{"formula": "monoclinic TiAs2O7 (titanium pyroarsenate)", "sg": "#14", "xc": "r2SCAN", "m*_DOS (electrons) [m₀]": 5.6, "conduction band effective density of states Nc at room temperature [per cm³]": 3.3e+20, "energy separation to the next conduction band [eV]": 0.00, "effective mass (holes) [m₀]": 22, "m*_DOS,h [m₀]": 16, "effective DOS Nv (T = 300 K) [per cm³]": 1.7e+21}
{"formula": "PmDyV2O8", "sg": "I-4m2", "xc": "r2SCAN", "m*_DOS (electrons) [m₀]": 1.2, "conduction band effective density of states Nc at room temperature [per cm³]": 3.2e+19, "energy separation to the next conduction band [eV]": 0.64, "effective mass (holes) [m₀]": 4.3, "m*_DOS,h [m₀]": 6.9, "effective DOS Nv (T = 300 K) [per cm³]": 4.5e+20}